Simulation summary

formula  space group  case  functional  remark  result
NbW₄Mo  C2/m, monoclinic  (100) surface plane, 3.9 Å thick layer  PET-OMAD-S (machine-learned potential)  -  surface energy 3.53 J/m^2
FrLuS₂  R3̄m, rhombohedral  (112̄0) surface plane, 7.9 Å thick layer  HSE06 hybrid DFT  -  E_vac − E_VBM 4.69 eV
Sc₃RhNi₂Si₂Ge  Pm, monoclinic  -  DFT (PBEsol)  -  N(E) within ~0.4 eV of EF 0.519 states/eV per atom; enthalpy of mixing ΔH_mix from the Amm2 end members Sc₃RhNi₂Ge₃ and Sc₃RhNi₂Si₃ -11.16 meV per atom
GaAl₃P₂As₂  P4̄m2, tetragonal  Sn at the Al position (SnAl) (next to 4 As), substitution level 1/12  AM05  -  substitution energy 1.54 eV
cinnabar-type HgSe  -  Pt at the Hg position (PtHg), substitution level 1/12  r2SCAN+rVV10  -  substitution energy 0.92 eV
Ga₄AlAs₄Sb  R3m, rhombohedral  -  optPBE-vdW  doubtful: it includes the strain energy of another functional's geometry  formation enthalpy -0.31 eV per atom
epsilon-InSe  P6̄m2, hexagonal  Al at the Se position (AlSe) (site 1 of 2), substitution level 1/16  rVV10  doubtful: the moment doesn't fit the electron count, so bands are partly filled on this k-mesh  net μ_spin per cell 0.556 Bohr magnetons; largest local magnetic moment (spin contribution) 0.109 Bohr magnetons
Ti₃Ga₂N  P4₁32, cubic  S at the N position (SN), substitution level 1/4  DFT-LDA  -  N(E) within ~0.4 eV of EF 0.654 states/eV per atom
WRh₃  P6₃/mmc, hexagonal  Cr at the W position (CrW), substitution level 1/6  r2SCAN+rVV10  -  N(E) within ~0.4 eV of EF 0.751 states/eV per atom; spin polarization P close to the Fermi level 14.72 %; net μ_spin per cell 2.006 Bohr magnetons; largest local magnetic moment (spin contribution) 2.841 Bohr magnetons
Nb₃MoRu  Cmcm, orthorhombic  (010) surface plane, 16.1 Å thick layer  r2SCAN+SOC  -  surface energy 3.05 J/m^2
AlIn3SbTe3  Immm  -  PET-MAD-S 1.6 (machine-learned potential)  -  formation enthalpy -0.29 eV per atom
AgNiTe₂  R3̄m, rhombohedral  Co at the Ag position (CoAg), substitution level 1/7  DFT-LDA  doubtful: it includes the strain energy of another functional's geometry  substitution energy 0.80 eV
In3Cu2Co2Sb3  P3m1  (11-20) surface, 4.1 Å film  r2SCAN meta-GGA  doubtful: it includes the strain energy of another functional's geometry  surface energy 0.73 J/m^2
L10 AuCu  -  Sb at the Cu position (SbCu), substitution level 1/16  r2SCAN+SOC  -  N(E) within ~0.4 eV of EF 0.291 states/eV per atom
Zr₄NbC₄  I4/m, tetragonal  (001) surface plane, 4.7 Å thick layer  HSE06 hybrid DFT  -  N(E) within ~0.2 eV of EF 0.477 states/eV per atom
Cr₂GaN  R3m, rhombohedral  (112̄0) surface plane, 8.5 Å thick layer  HSE06 hybrid DFT  -  N(E) within ~0.2 eV of EF 0.257 states/eV per atom; spin polarization P close to the Fermi level 16.56 %